Calculated properties

Q: What does DFT-r2SCAN give for N on O's site in a stack of monoclinic HfO2(010) between Mo(110) electrodes with 5.6 more O per nm² (7.3 Å from the electrode's outer plane at interface 1, in the monoclinic HfO2, at a site bonded to 3 Hf, 9.4×10¹³ per cm²) (remark: one site in one model)?
A: The charge state at the electrode's Fermi level is -1 e, the number of Bader electrons that the electrode gains from the defect is -0.37, the Bader charge of the N atom is -1.67 e and the length of the N atom's shortest bond, to Hf is 1.99 Å.

Task: estimate the DFT-r2SCAN result for interstitial H in a stack of monoclinic HfO₂(010) between TiN(001) electrodes with 7.5 extra O per nm² (m-HfO₂, interface 1, distance to outer electrode plane 6.6 Å, defect density 9.4×10¹³/cm²) (remark: one site in one model).
Answer: charge state at the electrode's Fermi level 1 e, number of Bader electrons that the electrode gains from the defect 0.36, Bader charge of the H atom 0.58 e and length of the H atom's shortest bond, to O 0.970 Å

Q: What does DFT-r2SCAN give for an O vacancy in a sandwich of monoclinic HfO₂(010) between Pt(111) electrodes (in m-HfO₂, 7.1 Å from the outermost atomic plane of the electrode at interface 1, coordinated by 3 Hf, 9.4×10¹³ cm⁻²) (remark: one site in one model)?
A: The charge state at the electrode's Fermi level is 2 e, the number of Bader electrons that the electrode gains from the defect is 0.81 and the shortest distance across the vacancy, Hf-Hf is 3.62 Å.

Task: estimate the DFT-HSE06 result for a vacancy on an O site in a stack of amorphous Al₂O₃ with TiN(001) electrodes on both sides (site in the amorphous Al₂O₃ film with 3 Al bonds, 5.4 Å from the electrode's outermost plane at interface 1, 8.6×10¹³ cm⁻²) (remark: one site in one model).
Answer: charge state at the electrode's Fermi level 2 e, number of Bader electrons that the electrode gains from the defect 1.35 and shortest distance across the vacancy, Al-Al 3.96 Å

Q: What does LAK give for Al_Hf in an MIM capacitor (monoclinic HfO₂(010) dielectric, W(110) electrodes, 5.6 extra O/nm²) (in m-HfO₂, 10.6 Å from the outermost atomic plane of the electrode at interface 2, coordinated by 7 O, 9.4×10¹³ cm⁻²) (remark: one site in one model)?
A: The charge state at the electrode's Fermi level is -1 e, the number of Bader electrons that the electrode gains from the defect is -0.40 and the Bader charge of the Al atom is 2.60 e.

Task: estimate the DFT-HSE06 result for F_O in an amorphous-SiO₂ stack between W(110) electrodes carrying 1.8×10¹⁴ additional O per cm² (site in the amorphous SiO₂ film with 2 Si bonds, 9.6 Å from the electrode's outermost plane at interface 1, 8.8×10¹³ cm⁻²) (remark: one site in one model; the defect moves or rebonds away from this site).
Answer: charge state at the electrode's Fermi level 0.00 e, number of Bader electrons that the electrode gains from the defect 0.00, length of the F atom's shortest bond, to Si 1.58 Å and Bader charge of the F atom -0.88 e

Q: What does DFT-HSE06 give for La_Zr in a stack of (010)-oriented m-ZrO₂ between (001)-oriented TiN electrodes with an O excess of 5.5 nm⁻² (in m-ZrO₂, 10.8 Å from the outermost atomic plane of the electrode at interface 1, coordinated by 7 O, 9.2×10¹³ cm⁻²) (remark: one site in one model)?
A: The charge state at the electrode's Fermi level is -1 e, the number of Bader electrons that the electrode gains from the defect is -0.36, the length of the La atom's shortest bond, to O is 2.25 Å and the Bader charge of the La atom is 2.18 e.

Q: What does DFT-r2SCAN give for F_O in an amorphous-SiO₂ stack between Ru(0001) electrodes carrying 1.1×10¹⁴ additional O per cm² (site in the amorphous SiO₂ film with 2 Si bonds, 4.6 Å from the electrode's outermost plane at interface 1, 10.5×10¹³ cm⁻²) (remark: one site in one model)?
A: The charge state at the electrode's Fermi level is 1 e, the number of Bader electrons that the electrode gains from the defect is 0.59, the Bader charge of the F atom is -0.91 e and the length of the F atom's shortest bond, to Si is 1.76 Å.

Task: estimate the DFT-HSE06 result for interstitial H in a stack of orthorhombic Hf0.5Zr0.5O2 between TiN(111) electrodes with 5.6 more O per nm² (8.1 Å from the electrode's outer plane at interface 1, in the orthorhombic Hf0.5Zr0.5O2, 6.3×10¹³ per cm²) (remark: one site in one model; run without spin).
Answer: charge state at the electrode's Fermi level -1 e, number of Bader electrons that the electrode gains from the defect -0.41, length of the H atom's shortest bond, to Zr 2 Å and Bader charge of the H atom -0.54 e

Q: What does DFT-r2SCAN give for an O vacancy in a stack of amorphous HfO2 between TaN(001) electrodes with 4.8 more O per nm² (6.1 Å from the electrode's outer plane at interface 2, in the amorphous HfO2, at a site bonded to 3 Hf, 8.0×10¹³ per cm²) (remark: one site in one model)?
A: The charge state at the electrode's Fermi level is 2 e, the number of Bader electrons that the electrode gains from the defect is 0.98 and the shortest distance across the vacancy, Hf-Hf is 3.37 Å.